According to HSE06, $\mathrm{Te_{Zn}}^{×}$ (site 2 of 5) in ordered ZnS$_{0.6}$Te$_{0.4}$ (Cm) (30-atom cell, from the pure elements) has a defect formation energy of 3.47 eV.
According to PBEsol, $\mathrm{Se_{S}}^{×}$ (site 2 of 9) in ordered Sn$_{0.8}$Ge$_{0.2}$S$_{0.9}$Se$_{0.1}$ (P1) (40-atom cell, from the pure elements) has a defect formation energy of 0.10 eV.
According to r²SCAN+rVV10, $\mathrm{Te_{Li}}^{×}$ (6-fold site) in Li$_{2}$MnTeO$_{6}$ (C2) (30-atom cell, from the pure elements) has a defect formation energy of 6.63 eV.
At the r2SCAN level, a neutral Ru vacancy in LaFeRuGe2 (I-4m2) (25-atom cell, from the pure elements) (remark: doubtful: the cells may be in different spin or electronic states, so their differences needn't come from the stated change) shows a defect formation energy of -0.28 eV.
According to r2SCAN, $\mathrm{V_{Ag}}^{×}$ (next to 4 Ag and 8 Pt) in Pt$_{5}$Ag$_{3}$ (Cmmm) (32-atom cell, Pt-rich) has a defect formation energy of 0.96 eV.
According to r²SCAN+rVV10, neutral antisite vanadium on the Mn sublattice in Mn$_{2}$V$_{2}$O$_{7}$ (P$\bar{1}$) (66-atom cell, from the pure elements) (remark: doubtful: it includes the strain energy of another functional's geometry) has a defect formation energy of -0.74 eV.
According to HSE06, $\mathrm{O_{i}}^{×}$ in Li$_{2}$CO$_{3}$ (P6$_{3}$/mcm) (36-atom cell, from the pure elements) has a defect formation energy of 3.02 eV.
According to HSE06, $\mathrm{Y_{Sc}}^{×}$ in YScB$_{4}$ (P6/mmm) (24-atom cell, from the pure elements) (remark: doubtful: it includes the strain energy of another functional's geometry) has a defect formation energy of 1.07 eV.
According to BLYP, $\mathrm{I_{i}}^{×}$ in AcHgO$_{6}$I (P312) (27-atom cell, from the pure elements) (remark: doubtful: it includes the strain energy of another functional's geometry) has a defect formation energy of 4.21 eV.
According to LDA, $\mathrm{Zr_{Ti}}^{×}$ in Zr$_{2}$TiGeO$_{8}$ (C222) (48-atom cell, from the pure elements) (remark: doubtful: it includes the strain energy of another functional's geometry) has a defect formation energy of -1.26 eV.
At the HSE06+D3(BJ) level, $\mathrm{V_{H}}^{×}$ in tetragonal antiperovskite Li$_{2}$HOCl (40-atom cell, from the pure elements) (remark: doubtful: it includes the strain energy of another functional's geometry) shows a defect formation energy of 2.90 eV.
According to PET-OMat-S (machine-learned potential), a neutral Ni vacancy in Ca2NiC2 (P-3m1) (30-atom cell, from the pure elements) has a defect formation energy of 1.78 eV.